Computed values

Within r²SCAN+rVV10, CsP2S4ScSe3 (No. 5) is found to have an effective mass of electrons at an angle of 8° to the normal of the (100) plane of 0.33 m_e, an electron effective mass along the b axis of 0.62 m_e and a m_e* at 8° from c of 3.8 m_e.
Within r²SCAN+rVV10, CsSnI3 (cesium tin iodide) (No. 62) is found to have an electron effective mass along the b axis of 0.12 m_e, an effective electron mass in the c direction of 0.48 m_e and an electron effective mass along [100] of 0.55 m_e.
Within r²SCAN+rVV10, C21H16N2 (P-1) is found to have an effective mass of electrons at an angle of 18° to the normal of the (100) plane of 1.7 m_e, a m_e* at 18° from [11−1] of 2.1 m_e and an electron effective mass at 22° from the normal to the ac plane of 7.3 m_e.
Within r²SCAN, m-B12C2Mg is found to have an effective electron mass m*_e (∥ [101]) of 0.33 m_e, an electron effective mass along the b axis of 0.36 m_e and an effective electron mass m*_e (∥ [10−1]) of 0.85 m_e.
Ca2MnNbO6 (No. 11) was studied in r²SCAN+U, where its electron effective mass along the b axis equals 0.69 m_e, its m_e* at 7° from [101] equals 6.0 m_e and its m_e* at 4° from [10−1] equals 43 m_e.
Within r²SCAN+rVV10, C12H10BiI3N2 (No. 2) is found to have a m_e* at 12° from [110] of 2.5 m_e, a m_e* at 24° from [1−11] of 3.3 m_e and a m_e* at 17° from [10−1] of 21 m_e.
Within r²SCAN+U, BaCr5La5O18Ti (No. 143) is found to have an effective mass of conduction electrons within the a–b plane of 3.1 m_e.
Al2B28Mg (No. 1) was studied in r²SCAN, where its m_e* at 20° from [1−10] equals 0.59 m_e, its m_e* at 15° from c equals 0.85 m_e and its effective mass of electrons at an angle of 17° to the normal of the (100) plane equals 2.0 m_e.
Ba2GeTe2F2 (P-4m2) was studied in r²SCAN+rVV10, where its effective mass of conduction electrons within the a–b plane equals 0.24 m_e and its effective electron mass in the c direction equals 1.4 m_e.
AgCuIn2Sn2S8 (Imm2) was studied in r²SCAN, where its electron effective mass along the b axis equals 0.17 m_e, its effective electron mass in the c direction equals 0.23 m_e and its electron effective mass along [100] equals 0.27 m_e.
Within r²SCAN, Ba2Cu2Cm2Ti2O11 (No. 123) is found to have an effective mass of conduction electrons within the a–b plane of 0.72 m_e.
MgIn2Se4 (magnesium indium selenide) (No. 121) was studied in r²SCAN+rVV10, where its effective mass of conduction electrons within the a–b plane equals 0.16 m_e and its effective electron mass in the c direction equals 0.20 m_e.
C5H5NIBr (No. 2) was studied in r²SCAN+rVV10, where its m_e* at 8° from [11−1] equals 1.8 m_e, its electron mass 9° off the a-axis equals 3.0 m_e and its m_e* at 7° from [011] equals 32 m_e.
Within r²SCAN+rVV10, Cs2IN3 (No. 127) is found to have an effective mass of conduction electrons within the a–b plane of 0.52 m_e and an effective electron mass in the c direction of 1.2 m_e.
Within r²SCAN+rVV10, ordered Cs0.5Rb0.5CaAs (No. 99) is found to have an effective mass of conduction electrons within the a–b plane of 0.24 m_e and an effective electron mass in the c direction of 0.33 m_e.
HgGaAlTe2Se2 (C2) was studied in r²SCAN+rVV10, where its electron mass 4° off the a-axis equals 0.15 m_e, its electron effective mass along the b axis equals 0.20 m_e and its electron effective mass in a direction tilted 4 degrees from the perpendicular to the ab plane equals 0.25 m_e.
C10H8Cl2Fe (No. 15) was studied in r²SCAN+rVV10, where its effective mass of electrons at an angle of 18° to the normal of the (100) plane equals 0.62 m_e, its electron effective mass along the b axis equals 20 m_e and its m_e* at 18° from c equals 24 m_e.
Within r²SCAN, Ba3N3Os (No. 176) is found to have an effective mass of conduction electrons within the a–b plane of 4.3 m_e and an effective electron mass in the c direction of 0.67 m_e.
CaF10Te2 (No. 15) was studied in r²SCAN+rVV10, where its effective mass of electrons at an angle of 18° to the normal of the (100) plane equals 1.1 m_e, its electron effective mass along the b axis equals 1.5 m_e and its m_e* at 18° from c equals 3.4 m_e.
Li2Mn3AlO8 (C2/m) was studied in r²SCAN+U, where its electron effective mass in a direction tilted 24 degrees from the perpendicular to the ab plane equals 1.7 m_e, its electron effective mass along the b axis equals 1.9 m_e and its m_e* at 4° from [10−1] equals 3.7 m_e.
La4NiCo3O12 (P-1) was studied in r²SCAN+U, where its m_e* at 17° from c equals 1.3 m_e, its m_e* at 26° from [110] equals 1.4 m_e and its m_e* at 21° from [1−10] equals 3.5 m_e.
Within r²SCAN+rVV10, C8H6BrN3O2 (No. 2) is found to have an electron effective mass at 18° from the b axis of 2.1 m_e and an effective mass of electrons at an angle of 19° to the normal of the (100) plane of 5.1 m_e.
Within r²SCAN+rVV10, Rb3KMg2Cl8 (P-3m1) is found to have an effective mass of conduction electrons within the a–b plane of 0.46 m_e and an effective electron mass in the c direction of 0.45 m_e.
Within r²SCAN+rVV10, Fr3O4Tc (No. 31) is found to have an electron effective mass along [100] of 0.45 m_e, an electron effective mass along the b axis of 0.47 m_e and an effective electron mass in the c direction of 0.53 m_e.